compound, symmetry, case, functional, result
cubic boron monoarsenide, F-43m, (001) in-plane biaxial strain of +1.5%, PBE+D3, energy relative to the unstrained structure 5.606 meV atom⁻¹; mean in-plane stress σ∥ (positive = tensile) 4.300 GPa
rock-salt potassium fluoride, -, "(001) plane strained biaxially by +3%, remaining dimensions unchanged", PW91, energy relative to the unstrained structure 7.802 meV atom⁻¹; mean in-plane stress σ∥ (positive = tensile) 1.888 GPa
YRbS2, R-3m, (0001) in-plane biaxial strain of -0.8%, SevenNet-l3i5 (machine-learned potential), energy relative to the unstrained structure 0.962 meV atom⁻¹; mean in-plane stress σ∥ (positive = tensile) -0.699 GPa
GaBAs2, R3m, "ε_[0001] = +1.5%, uniaxial", DFT-PBEsol, energy relative to the unstrained structure 2.543 meV atom⁻¹; uniaxial normal stress (compression negative) 3.078 GPa